Computed values

LDA run on HfTaSe4 (C2/m), sheet, 1 layer (remark: doubtful) finished: density of states N(E) averaged over approximately EF ± 0.2 eV = 0.398 states/eV per atom
r²SCAN+rVV10 run on Fe2PtPd (I4/mmm), (100) surface, 5.7 Å film finished: density of states N(E) averaged over approximately EF ± 0.2 eV = 0.780 states/eV per atom, DOS spin polarization near EF = -61.62 %, maximum atom-resolved spin moment = 3.338 μB
PBEsol run on BiSb₃Te₆ (No. 8), (010) surface, thickness t = 6.4 Å finished: density of states N(E) averaged over approximately EF ± 0.2 eV = 0.397 states/eV per atom
PBEsol run on AuCu3-type YSn₃, (111) surface, thickness t = 13.4 Å (remark: doubtful) finished: density of states N(E) averaged over approximately EF ± 0.2 eV = 0.579 states/eV per atom
LDA run on TiAlO₃ (No. 161), (112̄0) surface, thickness t = 4.9 Å finished: density of states N(E) averaged over approximately EF ± 0.2 eV = 0.344 states/eV per atom, DOS spin polarization near EF = 81.33 %, maximum atom-resolved spin moment = 0.733 μB
PBE run on TiNbC (No. 156), (112̄0) surface, thickness t = 4.6 Å finished: density of states N(E) averaged over approximately EF ± 0.2 eV = 0.694 states/eV per atom
r2SCAN run on NaFeAs (No. 129), (100) surface, thickness t = 9.7 Å (remark: doubtful) finished: density of states N(E) averaged over approximately EF ± 0.2 eV = 0.763 states/eV per atom
PBEsol run on CuSn4 (Ccce), (110) surface, 5.7 Å film finished: density of states N(E) averaged over approximately EF ± 0.2 eV = 0.406 states/eV per atom
PBEsol run on CuZn (No. 166), (101̄0) surface, thickness t = 6.0 Å (remark: doubtful) finished: density of states N(E) averaged over approximately EF ± 0.2 eV = 0.348 states/eV per atom
revPBE run on Li4RhH4 (I4/m), (001) surface, 4.0 Å film finished: density of states N(E) averaged over approximately EF ± 0.2 eV = 0.237 states/eV per atom
r2SCAN run on Fe₆AlAsN₂ (No. 121) finished: density of states N(E) averaged over approximately EF ± 0.2 eV = 0.619 states/eV per atom, DOS spin polarization near EF = -48.81 %, maximum atom-resolved spin moment = 2.011 μB
PBEsol run on CoCuSi2 (Pmc21), (010) surface, 16.9 Å film finished: density of states N(E) averaged over approximately EF ± 0.2 eV = 0.433 states/eV per atom
PW91 run on WC-type NbN (No. 187), (112̄0) surface, thickness t = 4.4 Å finished: density of states N(E) averaged over approximately EF ± 0.2 eV = 0.909 states/eV per atom
LDA run on CrMoCN (No. 156), (112̄0) surface, thickness t = 8.4 Å (remark: doubtful) finished: density of states N(E) averaged over approximately EF ± 0.2 eV = 0.527 states/eV per atom
r2SCAN run on Ru finished: density of states N(E) averaged over approximately EF ± 0.2 eV = 0.815 states/eV per atom, mean Fermi speed = 6.530 10⁵ m/s
PBE run on ZrC, (001) film, about 12 Å thick finished: density of states N(E) averaged over approximately EF ± 0.2 eV = 0.166 states/eV per atom